DFT results

Cd2SiGeP2As2 [P1]
functional: r²SCAN
formation energy referenced to the Cc phases of CdSiPAs and CdGePAs: -0.237 meV/atom